Simulation summary

formula & space group & system & method & result \\
\hline
monoclinic Ba$_{2}$Ag$_{2}$CuZnF$_{14}$ & C2/c, #15 & - & DFT-HSE06 & computed band gap 0.50 eV \\
Sc2MgAu4Sn & R-3m & - & DFT-r2SCAN & 3d orbital population per Sc atom (occupied states) 2.0; occupied Sc 3d band center relative to the Fermi level -2.56 eV; 5d orbital population per Au atom (occupied states) 9.7; occupied Au 5d band center relative to the Fermi level -5.13 eV; 5s orbital population per Sn atom (occupied states) 1.6; occupied Sn 5s band center relative to the Fermi level -7.77 eV \\
monoclinic Ba$_{6}$RhIn$_{2}$ & P2$_{1}$/c, #14 & - & DFT-r2SCAN & E$_{f}$ -0.36 eV/atom \\
triclinic AuInSn & P$\bar{1}$, #2 & - & DFT-r2SCAN & 5s orbital population per Sn atom (occupied states) 1.6; occupied Sn 5s band center relative to the Fermi level -7.21 eV; 5p orbital population per Sn atom (occupied states) 2.5; occupied Sn 5p band center relative to the Fermi level -3.66 eV \\
orthorhombic RbSrInTe$_{3}$ & Cmcm, #63 & - & r2SCAN+rVV10 & hull distance 47 meV atom⁻¹; cohesive energy (E$_{coh}$) 3.39 eV/atom; D$_{calc}$ 4.75 g cm⁻³; SOC-corrected formation energy -1.225 eV/atom \\
triclinic Bi$_{4}$O$_{5}$F$_{2}$ & P$\bar{1}$, #2 & - & r2SCAN+SOC & SOC-induced valence-band spin splitting 0.00 meV; spin-splitting coefficient α$_{VB}$ 0.00 eV Å; conduction-band spin splitting Δ$_{c}$ 0.00 meV; spin-splitting coefficient α for conduction electrons 0.00 eV Å \\
rhombohedral Ba$_{2}$Pd$_{6}$BSb & R$\bar{3}$m, #166 & - & DFT-r2SCAN & atomic volume 20.6 Å^3/atom \\
hexagonal TlSc$_{3}$N$_{2}$ & P6$_{3}$/mmc, #194 & - & DFT-r2SCAN & 6s orbital population per Tl atom (occupied states) 1.4; occupied Tl 6s band center relative to the Fermi level -6.45 eV; 6p orbital population per Tl atom (occupied states) 2.3; occupied Tl 6p band center relative to the Fermi level -2.30 eV; 3d orbital population per Sc atom (occupied states) 1.6; occupied Sc 3d band center relative to the Fermi level -2.97 eV \\
monoclinic BiBO$_{3}$ & P2/c, #13 & - & r2SCAN+SOC & r²SCAN energy gap with spin-orbit interaction 2.52 eV \\
rhombohedral Cr$_{2}$RuC & R3m, #160 & - & DFT-r2SCAN & V$_{zz}$ at the Ru nucleus -3.36 ×10²¹ V/m²; asymmetry parameter of the electric field gradient at Ru 0.08; absolute value of the nuclear quadrupole coupling constant of ruthenium 37.4 MHz; highest NQR transition frequency for Ru 11.2 MHz; V$_{zz}$ at the C nucleus 0.44 ×10²¹ V/m²; asymmetry parameter of the electric field gradient at C 0.23 \\
CaLa5Se8 & I-4 & - & r2SCAN+rVV10 & avg. Bader charge (Ca) 1.50 e; avg. Bader charge (La) 1.76 e; avg. Bader charge (Se) -1.29 e \\
SrCuSF & P4/nmm & - & r2SCAN shifted to the HSE06 gap & long-wavelength index of refraction 2.20; ε$_{∞}$ 4.85; n at 589 nm 2.30; birefringence in the long-wavelength limit 0.118; birefringence (λ = 589 nm) 0.158; Abbe number (ν$_{d}$) 14 \\
orthorhombic MnFe$_{2}$Ir$_{5}$ & Pbam, #55 & 193Ir nuclear gamma resonance (NGR) spectrum & DFT-r2SCAN & average Mössbauer isomer shift (IS) referenced to iridium metal 0.47 mm/s \\
tetragonal MoGa & P4/nmm, #129 & - & DFT-r2SCAN & shear modulus 97.0 GPa; E 247 GPa; Poisson's ratio σ 0.27; D$_{calc}$ 9.03 g cm⁻³; incompressibility K 182 GPa; elastic anisotropy index Aᵁ 0.17 \\
orthorhombic La$_{2}$Au$_{3}$Ga & Pmm2, #25 & - & DFT-r2SCAN & width of the energy range where the principal components of Re ε differ in sign 0.00 eV; mean interband ε″ (800–2500 nm) 44 \\
tetragonal V$_{5}$Mo$_{4}$Pd & P4/mmm, #123 & - & r2SCAN+SOC & Pd orbital moment for magnetization along the c axis 0.006 μ_B; Pd orbital magnetic moment (spin quantization axis along a) 0.001 μ_B \\